| Formula | Case | Theory | Remark | Bader charge on C in the ground state [e] | Bader charge on core-ionised C, counting the hole's positive charge [e] | ΔN_Bader of the adsorbate (core-hole state minus ground state, overestimates charge transfer) | Full span of initial-state C 1s XPS shifts within the set of like atoms (highest − lowest) [eV] |
|---|---|---|---|---|---|---|---|
| TMS-functionalized α-cristobalite SiO₂(101) with 2.4 O-TMS and 2.4 OH per nm² | C atom (bonded to 3 H and In; one of 3 alike) of intact adsorbed InMe3, surface coverage 0.61 nm⁻² | r2SCAN on r2SCAN+rVV10 geometries | one of several forms of this termination | -0.34 | -1.23 | 0.11 | 0.32 |